First-principles data

gaseous As4, name: tetraarsenic / PBE0-D3(BJ)//ωB97X-D3(BJ) (remark: not checked against measurements) / adiabatic electron affinity: 0.40 eV / VDE of the anion: 1.37 eV
gaseous SnH3Et, name: ethyltrihydridotin / B2GP-PLYP-D3(BJ)//ωB97X-D3(BJ) (remark: not checked against measurements; the ion is at best metastable) / adiabatic electron affinity: -0.66 eV / VDE of the anion: 0.84 eV
gaseous Ru(MeCp)H, name: hydrido(methylcyclopentadienyl)ruthenium / B2GP-PLYP-D3(BJ)//ωB97X-D3(BJ) (remark: not checked against measurements; a ground state's spin is unsure) / adiabatic electron affinity: 0.46 eV / VDE of the anion: 0.71 eV
gaseous PH(NCO), name: hydrido(isocyanato)phosphorus / ωB97M-V//ωB97X-D3(BJ) (remark: not checked against measurements) / adiabatic electron affinity: 1.55 eV
gaseous InCl(OSiH3), name: chloro(siloxo)indium / ωB97M-V//ωB97X-D3(BJ) (remark: not checked against measurements) / adiabatic electron affinity: 3.32 eV
gaseous SbMe(NHMe), name: methyl(methylamido)antimony / ωB97M-V//ωB97X-D3(BJ) (remark: not checked against measurements) / adiabatic electron affinity: 0.87 eV
gaseous C4F10, name: decafluorobutane / PBE0-D3(BJ)//ωB97X-D3(BJ) (remark: not checked against measurements) / adiabatic EA (large bond elongation in the anion): 0.07 eV / negative-ion vertical detachment energy (ion considerably stretched): 3.17 eV
gaseous HfCp2(OMe)2, name: bis(cyclopentadienyl)dimethoxohafnium / ωB97M-V//ωB97X-D3(BJ) (remark: not checked against measurements; more diffuse functions might bind the anion more; the ion is at best metastable) / adiabatic electron affinity: -0.43 eV / VDE of the anion: 0.11 eV
gaseous Hf(OtBu)4, name: tetrakis(tert-butoxo)hafnium / PBE0-D3(BJ)//ωB97X-D3(BJ) (remark: not checked against measurements; the ion is at best metastable) / adiabatic electron affinity: -0.65 eV / VDE of the anion: 1.55 eV
gaseous AlMe2Cl, name: chlorodimethylaluminium (DMAC) / PBE0-D3(BJ)//ωB97X-D3(BJ) (remark: not checked against measurements) / adiabatic electron affinity: 0.40 eV / VDE of the anion: 1.32 eV
gaseous Ni(C2H4), name: (ethylene)nickel / ωB97M-V//ωB97X-D3(BJ) (remark: not checked against measurements; more diffuse functions might bind the anion more) / adiabatic electron affinity: 0.13 eV / VDE of the anion: 0.11 eV
gaseous MoCl(NH2), name: amidochloromolybdenum / CCSD(T)//ωB97X-D3(BJ) (remark: not checked against measurements; a ground state's spin is unsure) / adiabatic electron affinity: 1.20 eV / VDE of the anion: 1.63 eV
gaseous TeH(SiMe3), name: hydrido(trimethylsilyl)tellurium / ωB97M-V//ωB97X-D3(BJ) (remark: not checked against measurements; the ion is at best metastable) / adiabatic electron affinity: -0.27 eV / VDE of the anion: 1.39 eV
gaseous SnH(py), name: hydrido(pyridine)tin / ωB97M-V//ωB97X-D3(BJ) (remark: not checked against measurements; a ground state's spin is unsure; spin-contaminated) / adiabatic electron affinity: 0.66 eV
gaseous TaCl3Br, name: bromotrichlorotantalum / ωB97M-V//ωB97X-D3(BJ) (remark: not checked against measurements; a ground state's spin is unsure) / adiabatic electron affinity: 2.01 eV / VDE of the anion: 2.38 eV
gaseous ZrCl(OMe)3, name: chlorotrimethoxozirconium / PBE0-D3(BJ)//ωB97X-D3(BJ) (remark: not checked against measurements; the ion is at best metastable; a dipole-bound anion wouldn't show in this basis) / adiabatic electron affinity: -0.02 eV